Simulation summary

Within DFT (PBEsol), Ag<sub>Cd</sub> (site 3 of 4) in triclinic Cd<sub>4</sub>Zn<sub>2</sub>SeTe<sub>5</sub> [P1, no. 1] (1 in 8) is found to have a theoretical largest spacing between adjacent energy levels near the Fermi level of 0.364 eV and a theoretical energy of the lowest unoccupied state relative to the highest occupied state of 0.000 eV.
Neutral Te<sub>Se</sub> in monoclinic GeSeTe [C2, no. 5] (36-atom cell) was studied in hybrid DFT (HSE06), where its theoretical largest spacing between adjacent energy levels near the Fermi level equals 0.836 eV and its theoretical energy of the lowest unoccupied state relative to the highest occupied state equals 0.836 eV.